Simulation summary

zinc at the Σ5 (210)[001] symmetric tilt grain boundary in fcc iridium, 0.83 nm² per solute atom / RPBE (remark: the same calculation in r2SCAN missed its lab check) / segregation energy at the most stable site, relative to a substitutional site in bulk Ir (negative = favorable segregation): -0.35 eV